1. tetragonal Ba5 O1 S4 [I4]: r²SCAN depth of the self-trapped hole's level 1.29 eV, hole self-trapping energy 0.38 eV
2. monoclinic Mg1 Nb8 O28 Sn7 [C2]: HSE computed band gap with spin-orbit coupling 3.51 eV, density 4.99 g/cm³, energy above competing phases 107 meV/atom